Calculated properties

Formula	Case	Functional	Remark	Segregation energy from a substitutional site in bulk Mo (negative if bound) (most stable site) [eV]
platinum solute at the Σ5 (310)[001] coincidence-site-lattice symmetric tilt boundary in bcc molybdenum	areal solute density 1/0.78 nm⁻²	RPBE	the same calculation in r2SCAN missed its lab check	-0.87